We ran WC on PtNi2Co3 (P4/mmm) and found that its calculated band gap Eg is 0.00 eV.
We ran r2SCAN on TaW3 (Immm) (-2% biaxial strain in the (001) plane) and found that its calculated band gap Eg is 0.00 eV.
We ran PBEsol on ZrTiNbN3 (P312) and found that its calculated band gap Eg is 0.00 eV.
We ran HSE12+SOC on TiHfNi (Fmmm) (in the unit cell of TiTaNi) and found that its calculated band gap Eg is 0.00 eV.